{"formula": "CdAlSiN3", "sg": "P21, monoclinic", "xc": "HSE06", "mean distance d_avg of the 5 nearest atoms from the Cd site [Å]": 2.392}
{"formula": "Ta3PtB4", "sg": "Pmmm, orthorhombic", "xc": "HSE06", "theoretical Eg [eV]": 0.00}